Hf6Zr3N (R-3m); r2SCAN+rVV10; volume: 20.6 A^3/atom